| Formula | Symmetry | Method | Remark | Formation enthalpy [eV per atom] |
|---|---|---|---|---|
| Ba2SrTlO | P4/mmm | LDA | - | -1.6 |
| BaCuPSe$_{4}$ | I$\bar{4}$ | LAK | doubtful: it includes the strain energy of another functional's geometry | -0.8 |
| ZrFePb2O6 | Fm-3m | TM | doubtful: it includes the strain energy of another functional's geometry | -1.9 |
| YC | P$\bar{6}$m2 | PBEsol | - | 0.4 |
| NiAl$_{2}$ | Fm$\bar{3}$m | LDA | - | -0.5 |
| TiTa$_{4}$ | Fmmm | SevenNet-0 (machine-learned potential) | - | 0.0 |
| Rb$_{2}$K$_{2}$AgAuP$_{2}$ | Pm | HSE06 | - | -0.4 |
| ordered TiCo$_{2}$In$_{0.5}$Al$_{0.5}$ | P4/mmm | OFR2 | doubtful: it includes the strain energy of another functional's geometry | -0.4 |
| V2Cr4C3N3 | P3m1 | PBEsol | - | -0.6 |
| NbPd3Ge2 | P63/mmc | r²SCAN | - | -0.3 |
| Ni$_{2}$Pd$_{2}$Sn$_{3}$ | Amm2 | vdW-DF2 | doubtful: it relaxed to a cell whose proportions differ from the given one's by over 8% | -0.1 |
| ScTi$_{3}$Bi$_{2}$P$_{2}$ | P3m1 | r²SCAN | - | -0.9 |